Simulation summary

| Compound | Space group | Case | Functional | Remark | Result |
|---|---|---|---|---|---|
| Sr5(AsO4)3F | P63/m | n-type carriers | r2SCAN with spin–orbit coupling | - | thermopower S with 1e+18 carriers/cm³ at 600 K -485 μV K⁻¹; thermopower S with 1e+19 carriers/cm³ at 600 K -289 μV K⁻¹; thermopower S with 1e+20 carriers/cm³ at 600 K -118 μV K⁻¹ |
| (H3O)LiSO4 | Pna21 | hole carriers | HSE06 with spin–orbit coupling | The holes are so heavy that they may hop rather than move in bands, which the calculation assumes | thermopower S with 1e+18 carriers/cm³ at 600 K 831 μV K⁻¹; thermopower S with 1e+19 carriers/cm³ at 600 K 633 μV K⁻¹; thermopower S with 1e+20 carriers/cm³ at 600 K 434 μV K⁻¹; thermopower S with 1e+21 carriers/cm³ at 600 K 236 μV K⁻¹ |
| ZrSnF6 | Fm-3m | n-type carriers | HSE06 with spin–orbit coupling | - | thermopower S with 1e+18 carriers/cm³ at 600 K -718 μV K⁻¹; thermopower S with 1e+19 carriers/cm³ at 600 K -520 μV K⁻¹; thermopower S with 1e+20 carriers/cm³ at 600 K -324 μV K⁻¹; thermopower S with 1e+21 carriers/cm³ at 600 K -141 μV K⁻¹ |
| LaAsO3 | P21/m | electrons | r2SCAN with spin–orbit coupling | - | thermopower S with 1e+18 carriers/cm³ at 600 K -678 μV K⁻¹; thermopower S with 1e+19 carriers/cm³ at 600 K -480 μV K⁻¹; thermopower S with 1e+20 carriers/cm³ at 600 K -286 μV K⁻¹; thermopower S with 1e+21 carriers/cm³ at 600 K -118 μV K⁻¹ |
| β-BaZn2As2 | I4/mmm | n-type carriers | HSE06 with spin–orbit coupling | - | thermopower S with 1e+18 carriers/cm³ at 600 K -176 μV K⁻¹; thermopower S with 1e+19 carriers/cm³ at 600 K -242 μV K⁻¹; thermopower S with 1e+20 carriers/cm³ at 600 K -92 μV K⁻¹ |
| antiperovskite Ni3InN | - | hole carriers | HSE06 with spin–orbit coupling | - | thermopower S with 1e+18 carriers/cm³ at 600 K 15 μV K⁻¹; thermopower S with 1e+19 carriers/cm³ at 600 K 15 μV K⁻¹; thermopower S with 1e+20 carriers/cm³ at 600 K 15 μV K⁻¹; thermopower S with 1e+21 carriers/cm³ at 600 K 16 μV K⁻¹ |
| CaMgGeO4 | Pnma | holes | r2SCAN with spin–orbit coupling | - | thermopower S with 1e+18 carriers/cm³ at 600 K 802 μV K⁻¹; thermopower S with 1e+19 carriers/cm³ at 600 K 604 μV K⁻¹; thermopower S with 1e+20 carriers/cm³ at 600 K 406 μV K⁻¹; thermopower S with 1e+21 carriers/cm³ at 600 K 213 μV K⁻¹ |
| Al2Ge2O7 | C2/c | n-type carriers | HSE06 with spin–orbit coupling | - | thermopower S with 1e+18 carriers/cm³ at 600 K -466 μV K⁻¹; thermopower S with 1e+19 carriers/cm³ at 600 K -271 μV K⁻¹; thermopower S with 1e+20 carriers/cm³ at 600 K -105 μV K⁻¹ |
| SnSbBS4 | P21 | n-type carriers | HSE06 with spin–orbit coupling | - | thermopower S with 1e+18 carriers/cm³ at 600 K -612 μV K⁻¹; thermopower S with 1e+19 carriers/cm³ at 600 K -416 μV K⁻¹; thermopower S with 1e+20 carriers/cm³ at 600 K -233 μV K⁻¹; thermopower S with 1e+21 carriers/cm³ at 600 K -101 μV K⁻¹ |
| Ca3VN3 | Cmcm | hole carriers | r2SCAN with spin–orbit coupling | The undoped crystal's own electrons and holes change the coefficient by 10 μV/K or more up to 10¹⁹ per cm³ at 900 K, and the second set's often at heavier doping and lower temperature too. Those values hang on the gap, and on giving electrons and holes the same relaxation time. r2SCAN usually makes a gap too narrow. HSE06 gives these bands a gap of 1.89 eV | thermopower S with 1e+18 carriers/cm³ at 600 K 774 μV K⁻¹; thermopower S with 1e+19 carriers/cm³ at 600 K 577 μV K⁻¹; thermopower S with 1e+20 carriers/cm³ at 600 K 378 μV K⁻¹; thermopower S with 1e+21 carriers/cm³ at 600 K 172 μV K⁻¹ |
| Mg3MoO6 | R-3 | hole carriers | r2SCAN with spin–orbit coupling | The holes are so heavy that they may hop rather than move in bands, which the calculation assumes | thermopower S with 1e+18 carriers/cm³ at 600 K 814 μV K⁻¹; thermopower S with 1e+19 carriers/cm³ at 600 K 616 μV K⁻¹; thermopower S with 1e+20 carriers/cm³ at 600 K 417 μV K⁻¹; thermopower S with 1e+21 carriers/cm³ at 600 K 216 μV K⁻¹ |
| CH3NH3AsO2·H2O | P21 | n-type carriers | r2SCAN with spin–orbit coupling | - | thermopower S with 1e+18 carriers/cm³ at 600 K -714 μV K⁻¹; thermopower S with 1e+19 carriers/cm³ at 600 K -516 μV K⁻¹; thermopower S with 1e+20 carriers/cm³ at 600 K -319 μV K⁻¹; thermopower S with 1e+21 carriers/cm³ at 600 K -135 μV K⁻¹ |
| Ba2CaIn2O6 | I4/mmm | holes | HSE06 with spin–orbit coupling | - | thermopower S with 1e+18 carriers/cm³ at 600 K 618 μV K⁻¹; thermopower S with 1e+19 carriers/cm³ at 600 K 421 μV K⁻¹; thermopower S with 1e+20 carriers/cm³ at 600 K 228 μV K⁻¹; thermopower S with 1e+21 carriers/cm³ at 600 K 71 μV K⁻¹ |
| Rb3CuO2 | P21/c | hole carriers | r2SCAN with spin–orbit coupling | The undoped crystal's own electrons and holes change the coefficient by 10 μV/K or more up to 10¹⁸ per cm³ at 900 K, and the second set's often at heavier doping and lower temperature too. Those values hang on the gap, and on giving electrons and holes the same relaxation time. r2SCAN usually makes a gap too narrow. HSE06 gives these bands a gap of 3.05 eV; The holes are so heavy that they may hop rather than move in bands, which the calculation assumes | thermopower S with 1e+18 carriers/cm³ at 600 K 849 μV K⁻¹; thermopower S with 1e+19 carriers/cm³ at 600 K 651 μV K⁻¹; thermopower S with 1e+20 carriers/cm³ at 600 K 452 μV K⁻¹; thermopower S with 1e+21 carriers/cm³ at 600 K 254 μV K⁻¹ |
| DyPt3B | P4mm | n-type carriers | r2SCAN with spin–orbit coupling | The undoped crystal's own electrons and holes change the coefficient by 10 μV/K or more up to 10²¹ per cm³ at 300 K, up to 10²¹ at 600 K and up to 10²¹ at 900 K, and the second set's often at heavier doping and lower temperature too. Those values hang on the overlap, and on giving electrons and holes the same relaxation time. r2SCAN can close a real gap. In the DFT code and without spin-orbit coupling, HSE06 gives these bands no gap | thermopower S with 1e+18 carriers/cm³ at 600 K -1 μV K⁻¹; thermopower S with 1e+19 carriers/cm³ at 600 K -1 μV K⁻¹; thermopower S with 1e+20 carriers/cm³ at 600 K -1 μV K⁻¹; thermopower S with 1e+21 carriers/cm³ at 600 K -5 μV K⁻¹ |
| ordered Ba0.5Sr1.5CaMoO6 | R3m | hole carriers | HSE06 with spin–orbit coupling | - | thermopower S with 1e+18 carriers/cm³ at 600 K 803 μV K⁻¹; thermopower S with 1e+19 carriers/cm³ at 600 K 605 μV K⁻¹; thermopower S with 1e+20 carriers/cm³ at 600 K 407 μV K⁻¹; thermopower S with 1e+21 carriers/cm³ at 600 K 210 μV K⁻¹ |